Simulation summary

formula & space group & case & theory & remark & ΔHf [eV atom⁻¹] \\
\hline
Pb2SSe & Amm2 & - & SevenNet-l3i5 (machine-learned potential) & doubtful: it includes the strain energy of another functional's geometry & -0.50 \\
PbMoO5 & Amm2 & - & PBEsol & - & -1.36 \\
BiAlO3 & I4/mcm & - & LDA & - & -2.27 \\
Cr2MoN3 & P-62m & ordering with P-62m symmetry, 42% of pairs unlike & PBE & doubtful & -0.43 \\
Au2ClBr & P3m1 & - & LDA & doubtful: it includes the strain energy of another functional's geometry & 0.13 \\
Al4C2Ge & R3m & - & PBE & - & 0.12 \\
TaCr5N6 & Cm & - & PET-OMat-S (machine-learned potential) & - & -0.65 \\
AlBSb2 & P3m1 & - & r2SCAN & - & 0.24 \\
Pb3Ge7 & R3m & - & AM05 & doubtful: it includes the strain energy of another functional's geometry & 0.22 \\
HfTa5N6 & P-6m2 & - & PBE & doubtful: it includes the strain energy of another functional's geometry & -1.13 \\
Li4SrSe2Br2 & P4/mmm & - & PET-MAD-S 1.6 (machine-learned potential) & - & -1.70 \\
MoPb2 & P6222 & - & AM05 & - & 0.67 \\
HfZrNbN3 & P3m1 & - & PBE+D3(BJ)-ATM+SOC & - & -1.58 \\
K5LiS3 & P-62m & - & PBE+D3(BJ) & doubtful: it includes the strain energy of another functional's geometry & -1.11 \\
Ba4CdO5 & I4/mmm & - & PBE & - & -2.14 \\
TiReFeIr & P4mm & - & PBEsol & doubtful: it includes the strain energy of another functional's geometry & -0.09 \\
TiCoSi & P-62m & - & LDA & doubtful: it includes the strain energy of another functional's geometry & -0.87 \\
ordered ZnS0.2Se0.4Te0.4 & R3m & - & optB88-vdW & - & -0.55 \\
HfZrCN & R3m & - & rev-vdW-DF2 & doubtful: it includes the strain energy of another functional's geometry & -1.61 \\
Zr3NbN4 & I4/mmm & - & r2SCAN & - & -1.77 \\
ordered Ga1.5In0.5O3 & Cm & - & RPBE & - & -1.57 \\
Sr2HfPbO6 & Pmm2 & - & PBEsol & - & -2.59 \\
AgCuAu2Sn2 & Cmcm & - & RPBE & - & -0.08 \\
Li6CS & P-6m2 & - & PBE & - & -0.31 \\